the reaction Ni(CH2CHCH2)Cp(g) + SiH4(g) → NiSi(s) + 8/5 CpH(g) + 11/5 H2(g) | rev-vdW-DF2 (remark: this method missed its lab check, putting depositions too far uphill) | ΔE_elec of reaction -1.42 eV | Gibbs free energy of reaction at 200 °C and 1 bar partial pressure of each gas -2.51 eV | Gibbs free energy of reaction at 300 °C and 1 bar partial pressure of each gas -2.72 eV | Gibbs free energy of reaction at 400 °C and 1 bar partial pressure of each gas -2.92 eV
reaction Rh(acac)(cod)(g) + 67/2 H2O2(g) → Rh(s) + 13 CO2(g) + 43 H2O(g), acac: acetylacetonate, cod: 1,5-cyclooctadiene | RPBE//rev-vdW-DF2 (remark: this method missed its lab check, putting depositions too far uphill) | ΔE_elec of reaction -106.39 eV | Gibbs free energy of reaction at 200 °C and 1 bar partial pressure of each gas -121.35 eV | Gibbs free energy of reaction at 300 °C and 1 bar partial pressure of each gas -124.29 eV | Gibbs free energy of reaction at 400 °C and 1 bar partial pressure of each gas -127.16 eV
reaction Mo(acac)3(g) + 3/2 SiH(CH3)3(g) → Mo(s) + 3 CH3CHCHC(CH3)O(g) + 3/2 SiH2(CH3)2(g) + 3/2 CO2(g), acac: acetylacetonate | r2SCAN+rVV10//rev-vdW-DF2 (remark: this method missed its lab check, putting depositions too far uphill) | ΔE_elec of reaction 4.23 eV | Gibbs free energy of reaction at 200 °C and 1 bar partial pressure of each gas 1.12 eV | Gibbs free energy of reaction at 300 °C and 1 bar partial pressure of each gas 0.53 eV | Gibbs free energy of reaction at 400 °C and 1 bar partial pressure of each gas -0.06 eV
reaction Ru(CH3)Cp(CO)2(g) + 8 CH3CH(CH3)OH(g) → Ru(s) + 8 CH3C(CH2)OH(g) + 2 CO(g) + 6 CH4(g) | rev-vdW-DF2 (remark: this method missed its lab check, putting depositions too far uphill) | ΔE_elec of reaction 4.66 eV | Gibbs free energy of reaction at 200 °C and 1 bar partial pressure of each gas -1.04 eV | Gibbs free energy of reaction at 300 °C and 1 bar partial pressure of each gas -2.07 eV | Gibbs free energy of reaction at 400 °C and 1 bar partial pressure of each gas -3.10 eV
reaction Ir(EtCp)(chd)(g) + 9/4 CH3OH(g) → Ir(s) + 13/2 C2H4(g) + 9/4 CO(g), chd: 1,3-cyclohexadiene | r2SCAN+rVV10//rev-vdW-DF2 (remark: this method missed its lab check, putting depositions too far uphill) | ΔE_elec of reaction 5.14 eV | Gibbs free energy of reaction at 200 °C and 1 bar partial pressure of each gas 0.16 eV | Gibbs free energy of reaction at 300 °C and 1 bar partial pressure of each gas -0.75 eV | Gibbs free energy of reaction at 400 °C and 1 bar partial pressure of each gas -1.66 eV
reaction Co(tmeda)Cl2(g) + 1/2 SiH2I2(g) → Co(s) + tmeda(g) + 1/2 SiCl2(g) + 1/2 I2(g) + HCl(g), tmeda: tetramethylethylenediamine | RPBE//rev-vdW-DF2 (remark: this method missed its lab check, putting depositions too far uphill) | ΔE_elec of reaction 1.10 eV | Gibbs free energy of reaction at 200 °C and 1 bar partial pressure of each gas -0.01 eV | Gibbs free energy of reaction at 300 °C and 1 bar partial pressure of each gas -0.21 eV | Gibbs free energy of reaction at 400 °C and 1 bar partial pressure of each gas -0.41 eV
reaction 2 Ru(acac)2(CO)2(g) + 8 H2(g) + 3 SiH4(g) → Ru2Si3(s) + 10 C2H4(g) + 4 CO(g) + 8 H2O(g), acac: acetylacetonate | optB88-vdW//rev-vdW-DF2 (remark: this method missed its lab check, putting depositions too far uphill) | ΔE_elec of reaction 3.00 eV | Gibbs free energy of reaction at 200 °C and 1 bar partial pressure of each gas -3.44 eV | Gibbs free energy of reaction at 300 °C and 1 bar partial pressure of each gas -5.03 eV | Gibbs free energy of reaction at 400 °C and 1 bar partial pressure of each gas -6.57 eV
the reaction 9 CoSi2(s) + CoCp(CO)2(g) → 10 CoSi(s) + SiO2(s) + 7 SiC(s) + 5/2 H2(g) | r2SCAN+rVV10//rev-vdW-DF2 (remark: this method missed its lab check, putting depositions too far uphill) | ΔE_elec of reaction -10.56 eV | Gibbs free energy of reaction at 200 °C and 1 bar partial pressure of each gas -10.84 eV | Gibbs free energy of reaction at 300 °C and 1 bar partial pressure of each gas -10.80 eV | Gibbs free energy of reaction at 400 °C and 1 bar partial pressure of each gas -10.74 eV
reaction Al(N(CH3)2)3(g) + Rh(CH2CHCH2)(CO)2(g) → RhAl(s) + CH3CHCH2(g) + HN(CH3)2(g) + 2 CH3NCH2(g) + 2 CO(g) | r2SCAN+rVV10//rev-vdW-DF2 (remark: this method missed its lab check, putting depositions too far uphill) | ΔE_elec of reaction 1.76 eV | Gibbs free energy of reaction at 200 °C and 1 bar partial pressure of each gas -1.43 eV | Gibbs free energy of reaction at 300 °C and 1 bar partial pressure of each gas -2.04 eV | Gibbs free energy of reaction at 400 °C and 1 bar partial pressure of each gas -2.63 eV
reaction Ni(EtCp)2(g) + 2 SiH4(g) → NiSi2(s) + 2 EtCpH(g) + 3 H2(g), EtCpH: 1-ethylcyclopentadiene | RPBE//rev-vdW-DF2 (remark: this method missed its lab check, putting depositions too far uphill) | ΔE_elec of reaction -2.07 eV | Gibbs free energy of reaction at 200 °C and 1 bar partial pressure of each gas -3.09 eV | Gibbs free energy of reaction at 300 °C and 1 bar partial pressure of each gas -3.31 eV | Gibbs free energy of reaction at 400 °C and 1 bar partial pressure of each gas -3.53 eV
reaction Ti(N(CH3)2)2Cl2(g) + 5/2 [AlI3]2(g) + 13/2 H2(g) → Al3Ti(s) + 2 AlCl(g) + 2 CH3NCH2(g) + 15 HI(g) | optB88-vdW//rev-vdW-DF2 (remark: this method missed its lab check, putting depositions too far uphill) | ΔE_elec of reaction 22.50 eV | Gibbs free energy of reaction at 200 °C and 1 bar partial pressure of each gas 15.22 eV | Gibbs free energy of reaction at 300 °C and 1 bar partial pressure of each gas 13.91 eV | Gibbs free energy of reaction at 400 °C and 1 bar partial pressure of each gas 12.61 eV
reaction 2 Ni(PF3)4(g) + SiHCl3(g) + H2(g) → Ni2Si(s) + 8 PF3(g) + 3 HCl(g) | r2SCAN+rVV10//rev-vdW-DF2 (remark: this method missed its lab check, putting depositions too far uphill) | ΔE_elec of reaction 6.04 eV | Gibbs free energy of reaction at 200 °C and 1 bar partial pressure of each gas 0.34 eV | Gibbs free energy of reaction at 300 °C and 1 bar partial pressure of each gas -0.73 eV | Gibbs free energy of reaction at 400 °C and 1 bar partial pressure of each gas -1.79 eV
net ALD reaction Mo(C6H6)2(g) + 2/3 Si3H8(g) → MoSi2(s) + 8/3 H2(g) + 2 C6H6(g) | r2SCAN+rVV10//rev-vdW-DF2 (remark: this method missed its lab check, putting depositions too far uphill) | ΔE_elec of reaction -3.45 eV | Gibbs free energy of reaction at 200 °C and 1 bar partial pressure of each gas -5.14 eV | Gibbs free energy of reaction at 300 °C and 1 bar partial pressure of each gas -5.47 eV | Gibbs free energy of reaction at 400 °C and 1 bar partial pressure of each gas -5.80 eV
reaction Co(tmeda)Cl2(g) + 3/2 Si2H6(g) → CoSi2(s) + tmeda(g) + SiCl2(g) + 9/2 H2(g), tmeda: tetramethylethylenediamine | RPBE//rev-vdW-DF2 (remark: this method missed its lab check, putting depositions too far uphill) | ΔE_elec of reaction -1.02 eV | Gibbs free energy of reaction at 200 °C and 1 bar partial pressure of each gas -3.43 eV | Gibbs free energy of reaction at 300 °C and 1 bar partial pressure of each gas -3.86 eV | Gibbs free energy of reaction at 400 °C and 1 bar partial pressure of each gas -4.31 eV